DFT results

We ran rev-vdW-DF2 on cyclo[C(CH3)N(CH3)SiH2N(CH3)] adsorbed on Ni/Si-terminated NiSi(010) (axes b < a < c) and found that its shortest C–Si bond length between adsorbate and surface is 2.00 Å, its shortest N–Ni bond length between adsorbate and surface is 2.06 Å, its shortest Si_ads–Si_surf distance is 2.40 Å, its shortest Si–Ni bond length between adsorbate and surface is 2.48 Å, its shortest H–Ni bond length between adsorbate and surface is 1.70 Å and its shortest N–Si bond length between adsorbate and surface is 1.83 Å.
We ran rev-vdW-DF2 on atomic C adsorbed on Ru/Si-terminated CsCl-type RuSi(110) precovered with 6.2 CO per nm² (0.97 nm² cell) and found that its shortest C–Si bond length between adsorbate and surface is 1.78 Å and its shortest C–Ru bond length between adsorbate and surface is 2.20 Å.
When cyclo[CCHCHCHCH] adsorbed on Si-terminated NbSi2(10-12) precovered with 15.6 Si per nm² (1.53 nm² cell) is calculated with rev-vdW-DF2 (remark: the surface itself rearranges; the layer rearranges into a lower form than its reference; the layer has a lower arrangement that the search missed; the layer is metastable), the shortest C–Si bond length between adsorbate and surface is 1.86 Å, the longest C-C bond length in the adsorbate is 1.51 Å and the maximum C-H bond length within the adsorbate is 1.10 Å.
We ran rev-vdW-DF2 on the C(CH)CHCHCHCH ring adsorbed on the silicon-terminated (210) face of HfSi (axes ordered b < c < a) and found that its shortest C–Si bond length between adsorbate and surface is 1.89 Å, its shortest C–Hf bond length between adsorbate and surface is 2.31 Å, its shortest H–Hf bond length between adsorbate and surface is 2.20 Å and its longest C-C bond length in the adsorbate is 1.45 Å.